{"formula": "ZrIrCoZn intermetallic", "sg": "F-43m", "case": "(110) surface, 8.7 Å film", "xc": "DFT-HSE06", "remark": "doubtful: it includes the strain energy of another functional's geometry", "surface energy σ [J m⁻²]": 2.3}
{"formula": "Zr6CN2 (10-10)", "sg": "P-31m", "case": "9.8 Å film", "xc": "MACE-MPA-0 (machine-learned potential)", "surface energy σ [J m⁻²]": 1.9}
{"formula": "Sc2Hf2Zr intermetallic", "sg": "R-3m", "case": "(10-11) surface, 8.2 Å film", "xc": "DFT-r2SCAN", "surface energy σ [J m⁻²]": 1.6}
{"formula": "palladium trifluoride (10-10)", "sg": "P321", "case": "10.9 Å film", "xc": "DFT-PBEsol", "surface energy σ [J m⁻²]": 0.3}
{"formula": "Co2Ni intermetallic", "sg": "I41/amd", "case": "(001) surface, 20.7 Å film", "xc": "MEAM (force field)", "surface energy σ [J m⁻²]": 2.0}
{"formula": "Pt2SnBi intermetallic", "sg": "P-6m2", "case": "(11-20) surface, 10.6 Å film", "xc": "DFT-PBEsol", "surface energy σ [J m⁻²]": 0.9}
{"formula": "Hf3MoRu2 intermetallic", "sg": "P4/mmm", "case": "(110) surface, 11.4 Å film", "xc": "optB88-vdW", "remark": "doubtful: it includes the strain energy of another functional's geometry", "surface energy σ [J m⁻²]": 2.5}
{"formula": "CoNi3Cu2 intermetallic", "sg": "P4mm", "case": "(110) surface, 3.5 Å film", "xc": "EAM (force field)", "surface energy σ [J m⁻²]": 1.8}
{"formula": "MgZn2S2Se (100)", "sg": "Imm2", "case": "7.8 Å film", "xc": "BEEF-vdW", "remark": "doubtful: it includes the strain energy of another functional's geometry", "surface energy σ [J m⁻²]": 0.5}
{"formula": "TaTcIrAl intermetallic", "sg": "F-43m", "case": "(110) surface, 6.5 Å film", "xc": "DFT (LDA)", "remark": "doubtful: it includes the strain energy of another functional's geometry", "surface energy σ [J m⁻²]": 3.0}
{"formula": "alpha-TiPd (100)", "case": "11.3 Å film", "xc": "DFT-PBEsol", "surface energy σ [J m⁻²]": 2.0}
{"formula": "Zr2NbCN2 (10-10)", "sg": "P-3m1", "case": "11.1 Å film", "xc": "optB88-vdW", "remark": "doubtful: it includes the strain energy of another functional's geometry", "surface energy σ [J m⁻²]": 2.7}
{"formula": "CoSn4 intermetallic", "sg": "P4/nbm", "case": "(100) surface, 12.4 Å film", "xc": "DFT (LDA)", "remark": "doubtful: it includes the strain energy of another functional's geometry", "surface energy σ [J m⁻²]": 1.0}
{"formula": "ScInN2", "sg": "P3m1", "case": "(11-20) surface, 8.9 Å film", "xc": "r2SCAN+D3(BJ)-ATM", "remark": "doubtful: it includes the strain energy of another functional's geometry", "surface energy σ [J m⁻²]": 1.8}
{"formula": "ScAg2Zn intermetallic", "sg": "P4mm", "case": "(110) surface, 7.0 Å film", "xc": "PET-OMAD-S (machine-learned potential)", "surface energy σ [J m⁻²]": 1.1}
{"formula": "uranium cobalt silicide U2Co3Si", "sg": "P63/mmc", "case": "(10-10) surface, 8.7 Å film", "xc": "DFT-PBEsol", "surface energy σ [J m⁻²]": 2.5}